Compound & Symmetry & Functional & Remark & Result \\
\hline
hexagonal GaTa & P6$_3$/mmc & PBEsol & doubtful & N(E) within ~0.2 eV of E$_F$ 0.249 states/eV per atom \\
monoclinic ordered NiGe$_{0.5}$Si$_{0.5}$ & P2$_1$/m & PBE & - & N(E) within ~0.2 eV of E$_F$ 0.290 states/eV per atom \\
B2 HfRu & Pm-3m & LAK & - & N(E) within ~0.2 eV of E$_F$ 0.147 states/eV per atom \\
α-Zr & - & LDA & - & N(E) within ~0.2 eV of E$_F$ 1.032 states/eV per atom; Fermi velocity averaged over the Fermi surface 3.378 10⁵ m/s \\